Task: estimate the r2SCAN result for ReSc6Te2 (P-62m, #189).
Answer: theoretical density 5.84 g/cm³, decomposition energy ΔEd (compound minus competing phases) -16 meV per atom, cohesive energy Ec 4.73 eV per atom and density of states at the Fermi level 0.84 per eV per atom

Q: What does r2SCAN+rVV10 give for potassium germanium iodide (Pnma, #62)?
A: The formation energy is -0.9 eV per atom.

Q: What does r2SCAN+rVV10 give for PbSb2S4 (R-3m, #166)?
A: The calculated E_gap is 0.7 eV.
Experiment gives PbSb2S4 (zinkenite, orthorhombic) a band gap of 1.38 eV (77 K, photoconductivity spectra).

Task: estimate the r2SCAN result for Sn4CdTe5 (P3m1, #156).
Answer: high-frequency relative permittivity 23.41

Q: What does HSE06 give for ZnTbAsO (P4/nmm, #129) (remark: 4f levels left out)?
A: The calculated E_gap is 1.8 eV.

Q: What does r2SCAN give for Hf2Na5F13 (C2/m, #12) (remark: without LO-TO splitting)?
A: The ω_max(Γ) is 586 cm-1.

Task: estimate the isotropic Eliashberg theory in r2SCAN result for Hg2YCa (Fm-3m, #225).
Answer: r2SCAN-based critical temperature within the isotropic Migdal–Eliashberg formalism 0.2 K

Task: estimate the r2SCAN result for CaNaBO3 (P213, #198).
Answer: formation energy -2.7 eV per atom

Task: estimate the r2SCAN+rVV10 result for NaLiS (Pnma).
Answer: theoretical density 2.04 g/cm³, decomposition energy ΔEd (compound minus competing phases) -9 meV per atom and cohesive energy Ec 3.35 eV per atom

Task: estimate the Boltzmann equation in PET-MAD, on a structure that the potential relaxed and DFT didn't result for SnCaCs2O4 (Pnma, #62) (temperature: 300).
Answer: mean lattice thermal conductivity κL at 300 K (BTE, machine learning potential) 0.81 W/m-K, BTE-calculated κ_latt in the direction of easiest heat flow at 300 K (ML interatomic potential) 0.85 W/m-K, MLIP-BTE phonon thermal conductivity at 300 K, minimised over all directions 0.76 W/m-K, lattice thermal conductivity anisotropy ratio κ_max/κ_min at 300 K (BTE, machine-learned potential) 1.12, direction-averaged LTC in the isotopically pure limit at 300 K (MLP-based phonon BTE) 0.82 W/m-K and mean relative phonon linewidth at 300 K (BTE, machine-learning potential) 5.2 %

Task: estimate the r2SCAN result for BaPtIn2 (Cmcm).
Answer: theoretical density 8.61 g/cm³, decomposition energy ΔEd (compound minus competing phases) -21 meV per atom, cohesive energy Ec 3.91 eV per atom and density of states at the Fermi level 0.41 per eV per atom

Task: estimate the r2SCAN, of the electrons alone, at long wavelengths result for rubidium lead fluoride (R3c, #161).
Answer: real part of the refractive index 1.625 and birefringence Δn 0.001